| Crystal | Theory | Remark | Density ρ of the insulating film [g/cm3] | Optical dielectric constant of the insulator |
|---|---|---|---|---|
| a-Al0.6Dy0.4O1.5/GaN interface | r2SCAN meta-GGA | a learned potential made the glass | 5.436 | 3.145 |